Calculated properties

## MgTe₂O₅ (Pbcn, #60)
HSE06 results
calculated smallest direct gap: 3.37 eV
bandgap calculated with spin–orbit coupling (SOC): 3.32 eV